Calculated properties

- reaction Ir(acac)3(g) + 11 HCOOH(g) → Ir(s) + 2 CO2(g) + 24 CO(g) + 43/2 H2(g), acac: acetylacetonate: rev-vdW-DF2 (remark: this method missed its lab check, putting depositions too far uphill) electronic contribution to the reaction energy 31.08 eV, thermodynamic driving force as ΔG of reaction at 200 °C, each gas at 1 bar 1.85 eV, thermodynamic driving force as ΔG of reaction at 300 °C, each gas at 1 bar -3.05 eV, thermodynamic driving force as ΔG of reaction at 400 °C, each gas at 1 bar -7.99 eV
- In-Ga-Zn oxide (amorphous, 3:2:1 metal atomic ratio), O atom (bonded to 1 In and 3 Zn; 3.23 Å from the defect) at an O vacancy with one H 6.8 Å away (charge +1; as H on metal; the missing O was bonded to 2 In, 1 Ga and 1 Zn; the metals nearest to the vacant site are Zn at 1.9 Å, In at 1.9 Å, Ga at 2.3 Å, In at 2.5 Å and In at 3.4 Å): DFT-r2SCAN (remark: not checked against measurements; a learned potential made the glass; includes a lasting rearrangement of the glass; without the cell's charged background, about 0.2 eV higher per unit of positive charge; with the core hole its sign may differ) initial-state O 1s core-level shift (CLS) from the mean O binding energy in the defect-free film 0.38 eV, initial-state contribution to the O 1s binding energy shift, referenced to the same atom with no defect present 0.07 eV
- HfO2(-111) (monoclinic, hydroxylated, 2.3 terminal OH + 2.3 bridging OH + 2.3 H2O per nm²), surface O atom (bonded to 2 H and Hf; donating an H bond to O; 0.3 Å above the adsorbate-free surface's top heavy atom; one of 2 alike) beside intact adsorbed hexafluoroacetylacetone (enol), 0.76 nm⁻² coverage: r²SCAN+rVV10 (remark: at best metastable, as a reacted form is lower; a bond of the surface opens) smallest bonded O–H distance 0.97 Å, largest bond length d(O–H) 1.00 Å, bonded O–Hf distance 2.33 Å, H···O distance as donor D in D–H···O 1.82 Å
- Ru(Me-amd)2(CO)2 adsorbed on Ru(0001) precovered with 5.7 CO per nm², 1.59 nm² cell, Me-amd: N,N'-dimethylacetamidinate: rev-vdW-DF2 (remark: this method missed its lab check on clean surfaces) adsorption energy (negative values indicate binding) -4.56 eV, ΔE_ads relative to the clean surface (positive = weaker adsorption) 0.16 eV
- rutile-type TiO2 with 1 In on the Ti sublattice and 1 Cl on the O sublattice per 16-formula-unit cell, lowest-energy configuration found, relaxed to zero stress, space group Cm, parent rutile axes with a ≤ b: DFT (LDA) (remark: the same calculation in r2SCAN+rVV10 missed its lab check; the rutile cell can't hold a distortion that may lower it; the cell is polar, so this may be a frozen ferroelectric's response; undoped rutile TiO2 comes out much too soft) soft-mode frequency ω_s in the a direction 145 cm^-1, polar soft-mode frequency ω_SM along b 101 cm^-1, soft-mode frequency (E ∥ c) 49 cm^-1, fractional soft-mode contribution to ε_ion along a 0.11, b-axis soft-mode contribution normalized to the b-axis ionic dielectric constant 0.14, fraction of the c-axis ionic permittivity due to the soft mode 0.66
- (Mg, Hf)-codoped w-GaN with Mg on 16.7% and Hf on 16.7% of cation sites, (0001) film, -2% biaxial strain, one Ga32Mg8Hf8N48 SQS, lowest-barrier unconstrained switching path found, 48 f.u.: DFT-r2SCAN (remark: not checked against measurements) polarization reversal barrier 81.3 meV per formula unit
- gas-phase reaction SiH2(NEt2)2 + HF → SiH2F(NEt2) + HNEt2: transition-state theory on ωB97M(2)//PBE0-D3(BJ) (remark: not checked against measurements; the reactants first form a complex; the barrier from the reactants' complex may be much higher) log10 of the pseudo-first-order rate constant in s⁻¹ at 100 Pa of co-reactant and 200 °C 1.4, log10 of the pseudo-first-order rate constant in s⁻¹ at 100 Pa of co-reactant and 300 °C 1.5, log10 of the pseudo-first-order rate constant in s⁻¹ at 100 Pa of co-reactant and 400 °C 1.5
- amorphous In-Ga-Zn oxide (In:Ga:Zn = 1:1:4), O atom (bonded to 2 In and 2 Zn; 3.67 Å from the defect) at an O vacancy with one H 3.6 Å away (charge -1; as H on metal; the missing O was bonded to 2 In and 2 Zn; the metals nearest to the vacant site are In at 1.8 Å, In at 2.1 Å, Zn at 2.3 Å, Zn at 2.4 Å and In at 3.5 Å): DFT-r2SCAN (remark: such values missed their lab check; a learned potential made the glass; it may ionize in a larger cell; metals trap two of the electrons, and in HSE06 such forms are almost never as stable as charge +1) NQCC C_Q for ¹⁷O 3.37 MHz, quadrupole asymmetry parameter η 0.72
- the gas-phase dissociative ionization e⁻ + Co(acac)(C2H4) → Co(C2H4) + acac⁺ (rearranged) + 2 e⁻, acac: acetylacetonato: r²SCAN-D4//ωB97X-D3(BJ) (remark: not checked against measurements; a ground state's spin is unsure) thermochemical threshold at 0 K 13.19 eV
- O2 adsorbed on hydroxylated tetragonal SrTiO3(001), SrO-ended, with 3.3 OH that bridge two Sr and 3.3 lattice OH per nm², coverage 0.83 per nm², intact: r²SCAN+rVV10 (remark: not checked against measurements; the real surface's reconstruction is left out; the surface is metastable, as it has a lower form) E_ads (negative for stable adsorption) -0.21 eV
- aluminum nitride (AlN), pair made of a beryllium-for-aluminum substitution and a sulfur-for-nitrogen substitution, charge +1, spin 1/2, about Cs symmetry, nucleus: Al with 4 N at 1.89 to 1.90 Å, 2.85 Å from the atom with the most spin: DFT-HSE06 ²⁷Al quadrupolar coupling constant 1.30 MHz, η 0.11, spin-up minus spin-down electron count in the atom's Voronoi cell -0.003 electrons, s-orbital spin population in the atom's PAW sphere 0.001 electrons, integrated p spin density inside the atomic PAW sphere -0.002 electrons, d contribution to the site's PAW-sphere spin magnetisation -0.001 electrons
- In-Ga-Zn oxide (amorphous, 1:3:6 metal atomic ratio), Zn atom (bonded to 4 O; 2.65 Å from the defect) at interstitial H (charge +1; as a hydroxyl; nearest metals Zn at 2.4 Å, Zn at 2.4 Å, Zn at 2.6 Å, Ga at 2.8 Å and Zn at 2.8 Å): DFT-r2SCAN (remark: such values missed their lab check; a learned potential made the glass; includes a lasting rearrangement of the glass) zinc-67 quadrupolar coupling C_Q -18.2 MHz, quadrupole asymmetry parameter η 0.83
- Ta2N in P-31m, Cr on Ta's site: optB86b-vdW on r²SCAN geometries (remark: not checked against measurements) dissolution energy of Cr with elemental bulk Cr and Ta as reference states 1.45 eV
- protolysis reaction MoBr4(g) + (CH3)2NNH2(g) → Mo(CH3N(CH3)NH)Br3(g) + HBr(g): transition-state theory with Eckart tunneling on r²SCAN-D4//ωB97X-D3(BJ) (remark: the same calculation in ωB97M-V missed its lab check on rates; overstated, as the saddle lies below the reactants) log10 k at 100 °C (high-pressure limit, k in cm³ molecule⁻¹ s⁻¹) -14.4, log10 k at 200 °C (high-pressure limit, k in cm³ molecule⁻¹ s⁻¹) -14.5, log10 k at 300 °C (high-pressure limit, k in cm³ molecule⁻¹ s⁻¹) -14.5, log10 k at 400 °C (high-pressure limit, k in cm³ molecule⁻¹ s⁻¹) -14.5
- GaAlAs2:Be (P-4m2, [Be] = 6.8×10²⁰ cm⁻³, 6.25% of Al sites), periodically doped ordered alloy, neutral impurities, r2SCAN cell parameters from before doping, excluding SOC: LAK on r²SCAN geometries (remark: the same calculation in HSE06 missed its lab check) energy upshift ΔE of the fundamental absorption edge 0.186 eV, hole Drude effective mass 0.500 mₑ, Drude plasma frequency 1.37 eV
- NiSi in Pnma, As-H pair (As on Si's site and interstitial H), MnP type structure, 96-site supercell, 5.14 Å apart, sharing no host neighbours, H beside 3 Ni and 2 Si: RPBE on rescaled r²SCAN geometries (remark: not checked against measurements) binding energy (positive for attraction) -0.010 eV
- low quartz (silica), pair made of a magnesium-for-silicon substitution and interstitial lithium, charge +1, spin 1, about C2 symmetry, nucleus: Si with 4 O at 1.60 to 1.63 Å, 3.69 Å from the atom with the most spin, mean of 2 alike: r²SCAN on HSE06 geometries (remark: the ground state is unsure; the isotropic part lacks core polarization) isotropic ²⁹Si hyperfine parameter A_iso 2.39 MHz, anisotropic HF interaction constant b for ²⁹Si (defined by A∥ = a + 2b) -0.20 MHz
- Cl-saturated Ge(111) (one Cl bonded to each top Ge atom) after 6.4 Cl per nm² has been adsorbed, 1.25 nm² supercell: HSE06//r²SCAN+rVV10 (remark: a rebuilt layer, which a real surface needn't reach; r2SCAN+rVV10 missed its lab check on level shifts) valence-band maximum (VBM) of the upper half-slab on the absolute vacuum scale -6.64 eV, LUMO energy of the top half of the slab with respect to the vacuum level -5.40 eV
- HfO2/SiO2 on (001) Si0.75Ge0.25 coherently strained to silicon, Si atom (bonded to 3 Si at 2.35 to 2.37 Å and 1 Ge at 2.39 Å; 3.9 Å from the defect's centre; 7.3 Å into the Si0.75Ge0.25 from the Si0.75Ge0.25/SiO2 interface at the channel's upper face) at a Si vacancy (charge 0; spin moment 2 μB; 7.3 Å into the Si0.75Ge0.25 from the Si0.75Ge0.25/SiO2 interface at the channel's upper face) in a stack: HSE06 ΔSCF (remark: atoms' shifts narrowly missed their lab check; one small model of the interface; the alloy is an ordered stand-in; the mean of any spin-split line; the frozen core made Si's shifts 12% too large in test molecules) E_B(Si 2p, with defect) − E_B(Si 2p, same atom without defect) -0.12 eV
- sinoite (disilicon dinitride oxide), pair made of a fluorine-for-oxygen substitution and a fluorine-for-oxygen substitution, charge -1, spin 1/2, about Cs symmetry, nucleus: O with 2 Si at 1.63 to 1.64 Å, 3.86 Å from the atom with the most spin, mean of 2 alike: r²SCAN on HSE06 geometries (remark: this charge is never the stable one; in a test radical the isotropic part was over 25% off the all-electron value) a_iso(¹⁷O) -5.17 MHz, A_dip(¹⁷O) (A∥ = A_iso + 2A_dip) -0.29 MHz
- cubic diamond (carbon), pair made of germanium on a lattice site and nitrogen on a lattice site, charge 0, Cs symmetry, atom: the defect's N, with 2 C and 1 Ge as neighbours: DFT-r2SCAN highest single-atom vibrational wavenumber with all other atoms frozen 1062 cm^-1, Einstein wavenumber along the intermediate principal axis (all other atoms fixed) 981 cm^-1, Einstein wavenumber along the softest principal axis (all other atoms fixed) 691 cm^-1
- orthorhombic intermetallic ScPtGa in Pnma, Fuchs–Sondheimer p = 0, no grain-boundary scattering, averaged over orientations: r²SCAN + spin-orbit coupling + a Boltzmann size-effect model (remark: not checked against measurements; its bulk resistivity comes from a calculation that missed its lab check) resistivity of a 5 nm wide square wire at 295 K 71.7 μΩ-cm, resistivity of a 10 nm wide square wire at 295 K 52.7 μΩ-cm, resistivity of a 20 nm wide square wire at 295 K 43.4 μΩ-cm, resistivity of a 50 nm wide square wire at 295 K 38.2 μΩ-cm
- Pd adatom on a freestanding GaS monolayer: DFT-HSE06 (remark: the same atoms are lower as another defect; such values missed their lab check) ε(0/-1) − E_v 2.91 eV, E_c − ε(0/-1) 0.33 eV, ε(0/-1) vs. vacuum -3.86 eV
- t-ZrO2 (100) slab in vacuum (P42/nmc, 8 cation layers), bare surfaces, 2 × 1 lateral supercell, indices for lattice parameters 3.6, 3.6 and 5.2 Å: r²SCAN+rVV10 (remark: not checked against measurements; it may have no barrier to the lower form; only metastable) mean cation–O bond length for 2-coordinate O on the lower-vacuum-level side 2.06 Å, mean Bader (AIM) charge per O atom bonded to 2 cations at the face whose vacuum level lies lower -1.26 e, mean cation–O bond length for 3-coordinate O on the lower-vacuum-level side 2.17 Å, mean Bader (AIM) charge per O atom bonded to 3 cations at the face whose vacuum level lies lower -1.31 e
- 3C-silicon carbide, pair made of an aluminum-for-silicon substitution and a boron-for-silicon substitution, most stable configuration of each charge state: DFT-HSE06 (remark: the pair may not be bound; not checked against measurements) lowest principal value of the force dipole tensor at defect charge q = -2, Fermi level at the top of the valence band (positive when it dilates the crystal) -3.6 eV, second-largest principal value of the elastic dipole tensor P_ij at q = -2 with the Fermi level at the valence band edge (positive sign for expansion) -3.0 eV, elastic dipole tensor, max. principal value (q = -2, E_F at VBM, > 0 for expansion) -2.4 eV
- polar orthorhombic (Pca21) HfO2 with Sc on 9.38% of the cation sites and V on 9.38% of the cation sites, stress-free, one quasi-random Hf26Sc3V3O64 cell: DFT (LDA) (remark: not checked against measurements) ε_∞ (mean) 5.65
- HfB2 in P6/mmm, cleavage on the (10-10) plane, AlB2-type structure, with a stepped cut in a cell of 4.69 × 4.69 Å at 96°: PBEsol on rescaled r²SCAN geometries (remark: not checked against measurements; may be of another magnetic state) relaxed W_sep (two-surface total, lowest-energy r2SCAN geometry found) 8.10 J/m^2
- a-In-Ga-O (cation ratio In:Ga = 3:1), O atom (bonded to 4 In; 3.46 Å from the defect) at interstitial H (charge +1; as a hydroxyl; nearest metals Ga at 2.2 Å, In at 2.6 Å, In at 3.0 Å, Ga at 3.1 Å and In at 3.2 Å): HSE06 on r²SCAN geometries (remark: such values missed their lab check; a learned potential made the glass) NQCC C_Q for ¹⁷O 1.86 MHz
- H-terminated Si(100)-(2×1) (one H per dimer atom), O atom (in NO; bonded to N) of reacted NO (inserted into a surface Si-Si bond), 0.85 nm⁻² coverage: r²SCAN+rVV10 (remark: other products may be lower) bonded O–N distance 1.31 Å, height z (z = 0 at the top heavy atom of the adsorbate-free surface) 1.7 Å
- the gas-phase dissociation As(SMe)3 → As(SMe)2 + SMe: CCSD(T)//ωB97X-D3(BJ) (remark: not checked against measurements) ΔE_diss(0 K) 2.46 eV
- Al(hfac)I2 adsorbed on Al/Cu-terminated θ-CuAl2(101), hfac: hexafluoroacetylacetonate: detailed balance with unit sticking on r²SCAN+rVV10//rev-vdW-DF2 (remark: the same calculation in rev-vdW-DF2 missed its lab check on binding energies; some starts fell apart, so it may be short-lived) log10 of the desorption rate constant in s⁻¹ at 200 °C -2.9, log10 of the desorption rate constant in s⁻¹ at 300 °C 0.9, log10 of the desorption rate constant in s⁻¹ at 400 °C 3.5
- clean Ag(111) single-crystal surface, ordered monolayer of the carboxylic acid C8H8O2 (R-COOH → RCOO* + ½ H2, R = benzyl), coverage 3.47 molecules nm⁻², 1 per surface cell: optB88-vdW on rev-vdW-DF2 geometries (remark: this kind of calculation missed its lab check; such changes were mostly too negative; noisy by about 0.05 eV) work-function modification Δϕ due to the coating -0.20 eV